Computed values

Formula  Case  Functional  Remark  per-cell infrared absorption intensity for light polarized normal to the surface [km/mol]
α-cristobalite SiO2(101) slab bearing 4.9 single silanols (≡Si-OH) per square nanometer of surface  band of the antisymmetric Si-O stretch of O bonded to two Si (one mode per cell) at the reacting site before the step O-SiMe3* + Sn(NMe2)4 → O-Sn(NMe2)3* + SiMe3(NMe2) (earlier: SiMe3(NMe2) binds at O-H and loses NMe2 as HNMe2), 1.6 nm² cell  r2SCAN+rVV10  not checked against measurements  360